Computed values

Compound; Space group; Method; Volume [Å³/atom]
ZnCuPt; Imm2, orthorhombic; r²SCAN; 13.5
MgAgZn; Immm; r²SCAN; 17.2